We ran r²SCAN on r²SCAN+rVV10 geometries on a C atom (in C4F5; bonded to 2 F and C; C-F 1.32 Å, C-C 1.33 Å) of reacted hexafluorobutadiene (split into C4F5 (on O) and F (on Hf)) on aminated m-HfO2(001) with 3.8 bridging NH2/nm² and 3.8 bridging OH/nm² (coverage 0.95 per nm²) (remark: the surface is metastable, as it has a lower form; other products may be lower; less sure, as electrons probably drifted into a level that the hole pulls down) and found that its Bader charge of C with the core hole (hole charge included) is 0.25 e and its ΔN_Bader of the adsorbate (core-hole state minus ground state, overestimates charge transfer) is 0.17. When a C atom (in C5H10O2; bonded to 4 C) of reacted tBuCOOH (turned into C6H13O2 (with CH3 from the slab, on Si)) on amorphous SiO2 terminated with 2.1 OSiMe3 and 2.1 OH per nm² (coverage 0.69 per nm²) is calculated with r²SCAN on r²SCAN+rVV10 geometries (remark: one small patch, and a learned potential made the glass; the surface is metastable, as it has a lower form; other products may be lower), the Bader effective charge of carbon in the ground state is 0.08 e, the Bader charge of C with the core hole (hole charge included) is -0.97 e and the ΔN_Bader of the adsorbate (core-hole state minus ground state, overestimates charge transfer) is 0.20. When a C atom (bonded to 2 F and 2 C; C-F 1.31 to 1.42 Å, C-C 1.57 Å) of intact adsorbed octafluorocyclobutane on adsorbate-free β-Si3N4(0001) (coverage 0.67 per nm²) is calculated with r²SCAN on r²SCAN+rVV10 geometries (remark: the surface is metastable, as it has a lower form; at best metastable, as a reacted form is lower; less sure, as electrons probably drifted into a level that the hole pulls down), the Bader charge of C with the core hole (hole charge included) is 0.30 e and the ΔN_Bader of the adsorbate (core-hole state minus ground state, overestimates charge transfer) is 0.39.